DFT results

| compound | space group | method | remark | mixing energy relative to Ge₂N₂O and Si₂N₂O in the Cmc21 structure [meV atom⁻¹] |
|---|---|---|---|---|
| SiGe₃N₄O₂ | P1, No. 1 | WC | doubtful: it includes the strain energy of another functional's geometry | 1.346 |